1. ZnHg2S2Se (Cmc21): r2SCAN conduction-band effective mass 0.05 m_e
2. cubic CsH (Pm-3m), +3% biaxial strain in the (111) plane: WC (remark: doubtful) conduction-band effective mass 0.40 m_e
3. trigonal ordered Rb0.5K0.5AgTe (P-3m1): TASK conduction-band effective mass 0.15 m_e
4. cubic RhTiLiGe (F-43m), on the lattice of LiHfRhGe: LDA conduction-band effective mass 0.81 m_e
5. orthorhombic ZnHgMgTe3 (Imm2): r2SCAN conduction-band effective mass 0.10 m_e
6. BaAs2O6 (C2/c), +1.5% uniaxial strain along [001], other dimensions held: PBEsol conduction-band effective mass 0.48 m_e
7. monoclinic C10H4Br4N2 (Cc), at 6 GPa: LDA conduction-band effective mass 2.08 m_e
8. orthorhombic InLi2BS4 (Aem2): SCAN+rVV10 conduction-band effective mass 0.45 m_e
9. rhombohedral C4F6 (R-3m), at 4.5 GPa: LDA conduction-band effective mass 2.74 m_e
10. triclinic C16H4Cl4N4 (P-1): r2SCAN+D3(BJ) (remark: doubtful) conduction-band effective mass 4.13 m_e
11. monoclinic PbGe3O8 (C2/m): WC conduction-band effective mass 0.16 m_e
12. tetragonal ZnNa2SiSe4 (I-4), at 4 GPa: MS2 conduction-band effective mass 0.23 m_e
13. In2Al4PSb5 (Cm): PBEsol conduction-band effective mass 0.06 m_e
14. orthorhombic HgMg2SSe2 (Cmc2_1), on the lattice of Cd2HgSSe2: r2SCAN conduction-band effective mass 0.21 m_e
15. cubic VCsCl6 (F-43m): r2SCAN (remark: doubtful) conduction-band effective mass 2.78 m_e
16. monoclinic C3H5AuClN (P2_1/m): r2SCAN+D3(BJ) conduction-band effective mass 2.34 m_e
17. tetragonal Pb4CdSe5 (I4/mmm), +2% biaxial strain in the (110) plane, other dimensions held: HSE06 conduction-band effective mass 0.23 m_e
18. monoclinic ordered Hf0.5Zr0.5Mo2O8 (C2/m): PBEsol (remark: doubtful) conduction-band effective mass 0.93 m_e
19. triclinic C22H12S4 (P-1), at 1 GPa: MS0 (remark: doubtful) conduction-band effective mass 3.68 m_e
20. 21R-SiC (R3m), +2.25% shear strain between [1-100] and [11-20]: PBEsol conduction-band effective mass 0.43 m_e [experiment: unstrained SiC (α, wurtzite, P63mc): electron mass = 0.6 m_e]
21. trigonal AlNaS2 (P-3m1): HSE06 conduction-band effective mass 0.45 m_e
22. trigonal Sn2HfZr2Se10 (P3m1): r2SCAN+rVV10 conduction-band effective mass 0.46 m_e
23. N2O (Pnma), +1.12% shear strain between [001] and [100]: rev-vdW-DF2 (remark: doubtful: the differences between the cells may be largely numerical noise or rounding) conduction-band effective mass 1.87 m_e
24. rhombohedral WMnAg2O6 (R3): r2SCAN conduction-band effective mass 2.80 m_e
25. tetragonal beta-Bi2O3, -1% biaxial strain in the (001) plane: SCAN conduction-band effective mass 0.31 m_e
26. Sr2AlNbO6 (Fm-3m), -3% biaxial strain in the (001) plane: AM05 conduction-band effective mass 0.81 m_e
27. PbZrSe3 (Pnma): LDA conduction-band effective mass 0.72 m_e
28. Mg2CdZn2Se5 (I-4m2): WC conduction-band effective mass 0.13 m_e
29. orthorhombic InBiCa2S5 (Cmc2_1), at 6 GPa: N12 conduction-band effective mass 0.31 m_e
30. orthorhombic Zn3SnS2Se2 (Cmm2): PBEsol+D3(BJ) (remark: doubtful: it relaxed to a cell whose proportions differ from the given one's by over 8%) conduction-band effective mass 0.23 m_e
31. BeBr2 (Ibam): rev-vdW-DF2 conduction-band effective mass 0.33 m_e
32. rhombohedral Cu3K2RbP2 (R-3m): LDA conduction-band effective mass 0.41 m_e